Calculated properties

[PET-MAD-S 1.6 (machine-learned potential)] Hf3GeN in #63, ε_biax = -0.8% in the (100) plane: volume = 16 Å³ per atom
[DFT (LDA)] UIrGa5 in #123: formation energy = -0.4 eV per atom
[rigid-ion Morse (force field)] CoGeO3 (cobalt metagermanate) in #155 (remark: without LO-TO splitting): highest zone-center phonon frequency = 838 cm⁻¹
[DFT-PBEsol] KS3 in #5: density = 1.908 g/cm³, mean distance to the nearest neighbour = 2.322 Å, lattice constant a = 12.27 Å, lattice constant b = 6.066 Å, lattice constant c = 6.330 Å, β of the conventional cell = 90.43 ° [experiment: KS3 (phase not stated): density = 2.21 g/cm³]
[PBEsol+SOC] UPd2Si2 in #139: density of states within about 0.4 eV of the Fermi level = 1.372 states/eV per atom, largest spin moment on one atom = 1.606 μB, largest orbital moment on one atom, in size = 2.333 μB [experiment: ordered moment = 1.9 μB (ThCr2Si2 type, for U, 8 K, elastic neutron scattering)]
[DFT-PBEsol] LaScOSe2 in #129: formation energy = -2.4 eV per atom
[DFT-PBEsol] PdTe5 in #12, ε_biax = +2% in the (001) plane (remark: doubtful: it relaxed to a cell whose proportions differ from the given one's by over 8%): reflectance at 589 nm = 79.33 %, refractive index at 589 nm = 1.898, extinction coefficient at 589 nm = 5.323, refractive index at 193 nm = 1.586, extinction coefficient at 193 nm = 1.596
[HSE06+D3(BJ)] Ga7AlS8 in #156: calculated smallest direct gap = 2.787 eV, hole mass (harmonic mean over directions) = 0.507 m_e